{"compound": "bare TiN(100)", "system": "surface Ti atom (bonded to 5 N, and to Ru of the adsorbate; 0.1 Å above the adsorbate-free surface's top heavy atom) beside the adsorbed product of the step Ru(dmbd)(CO)3 → Ru(dmbd)(CO)2* + CO* (dmbd = 2,3-dimethylbutadiene), coverage 0.86 per nm²", "method": "r2SCAN+rVV10", "remark": "the product may have lower forms", "shortest Ti–N bond length [Å]": 2.11, "distance from Ti to its farthest bonded N neighbor [Å]": 2.24, "substrate–adsorbate bond distance d(Ti–Ru) [Å]": 2.76}